formula & space group & case & functional & largest lasting moment of a d shell in the paramagnet [μB] & largest instantaneous moment of a d shell [μB] & mass enhancement of the quasiparticles \\
\hline
SmCoSb2 & P4/nmm & (100)-oriented surface, slab thickness = 6.4 Å & PBEsol+DMFT & 0.381 & 1.470 & 1.413 \\